Calculated properties

Q: What does TASK give for an S vacancy near the interface of amorphous Al₂O₃ on one-layer MoS₂ (1.5 Å into the monolayer MoS2 from interface 1) (remark: one site in one model; shallow levels aren't counted; a broken-symmetry spin state)?
A: The most stable charge state for EF at the valence band maximum of monolayer MoS₂ is 0.00 e and the most stable charge state for EF at the CBM of single-layer MoS₂ is -1 e.